Mg<sub>2</sub>BaP<sub>2</sub> [Pnma, #62] by r2SCAN => energy of formation -1.10 eV/atom